Calculated properties

K2NiP2O6 [R-3m]
functional: r2SCAN+U
shortest P–O distance: 1.53 Å
shortest Ni–O distance: 2.09 Å
shortest K–O distance: 2.81 Å

Ra2HfSe4 [I4/mmm]
functional: r2SCAN+rVV10
shortest Hf–Se distance: 2.58 Å
shortest Ra–Se distance: 3.29 Å